- Sr2Ru2As2N in C2/m, Ge substituting for As, 1 in 8: GGA-PBEsol D(E) averaged from about 0.4 eV below to about 0.4 eV above E_F 0.487 states/eV per atom
- tetragonal Sr4Au3Bi in #139, neutral bismuth antisite on the strontium site (BiSr), 32-atom simulation cell: GGA-PBEsol D(E) averaged from about 0.4 eV below to about 0.4 eV above E_F 0.458 states/eV per atom
- hexagonal Ti6CuAl in #187, neutral titanium monovacancy (VTi) (site 1 of 2), 24-atom simulation cell: HSE06 hybrid DFT D(E) averaged from about 0.4 eV below to about 0.4 eV above E_F 0.839 states/eV per atom
- tetragonal Ru5Sn7 in #107: r2SCAN meta-GGA D(E) averaged from about 0.4 eV below to about 0.4 eV above E_F 0.665 states/eV per atom
- trigonal BaScP2O8 in #164: HSEsol D(E) averaged from about 0.4 eV below to about 0.4 eV above E_F 0.568 states/eV per atom
- B8 aluminium arsenide: GGA-PBEsol D(E) averaged from about 0.4 eV below to about 0.4 eV above E_F 0.242 states/eV per atom
- A15 Mo3Ge, antimony replacing molybdenum (SbMo), on 1 of 24 sublattice sites: HSE06 hybrid DFT D(E) averaged from about 0.4 eV below to about 0.4 eV above E_F 0.427 states/eV per atom
- Mg2VO4 in Fd-3m, C substituting for O, 1 in 16: PBEsol+U D(E) averaged from about 0.4 eV below to about 0.4 eV above E_F 0.239 states/eV per atom, spin polarization ratio near the Fermi energy 93.96 %, net spin magnetisation per cell 1.998 μB, largest atomic spin magnetic moment 0.914 μB
- tetragonal Co2CrS4 in #111: LDA+SOC D(E) averaged from about 0.4 eV below to about 0.4 eV above E_F 0.867 states/eV per atom, largest atomic spin magnetic moment 0.430 μB, maximum magnitude of the site-projected orbital moment 0.014 μB
- tetragonal NbRh5Si in #123, neutral rhodium antisite on the silicon site (RhSi), 28-atom simulation cell: r2SCAN meta-GGA D(E) averaged from about 0.4 eV below to about 0.4 eV above E_F 0.852 states/eV per atom
- trigonal Ca3Cu2Ni2As4 in #164, titanium replacing calcium (TiCa) (next to 6 As and 6 Cu), on 1 of 9 sublattice sites: r²SCAN+rVV10 D(E) averaged from about 0.4 eV below to about 0.4 eV above E_F 0.419 states/eV per atom, spin polarization ratio near the Fermi energy 15.36 %, net spin magnetisation per cell 1.205 μB, largest atomic spin magnetic moment 1.303 μB
- D022 VPd3 in #139, iron replacing vanadium (Fe(V)), on 1 of 8 sublattice sites: TASK D(E) averaged from about 0.4 eV below to about 0.4 eV above E_F 0.899 states/eV per atom, spin polarization ratio near the Fermi energy 39.40 %, largest atomic spin magnetic moment 3.650 μB
- rhombohedral Ta5W3 in #155: MS-B86bl D(E) averaged from about 0.4 eV below to about 0.4 eV above E_F 0.969 states/eV per atom, mixing enthalpy (reference states: W and Ta, both in space group Pm-3n) 12.42 meV per atom
- MgCuO2 in Cmme, Li substituting for Cu, 1 in 8: BEEF-vdW D(E) averaged from about 0.4 eV below to about 0.4 eV above E_F 0.250 states/eV per atom
- monoclinic ScHf2ZrN4 in #10, neutral zirconium monovacancy (VZr), 32-atom simulation cell: r2SCAN meta-GGA D(E) averaged from about 0.4 eV below to about 0.4 eV above E_F 0.227 states/eV per atom
- rock-salt InAs in Fm-3m, Nb substituting for In, 1 in 16: r2SCAN meta-GGA D(E) averaged from about 0.4 eV below to about 0.4 eV above E_F 0.437 states/eV per atom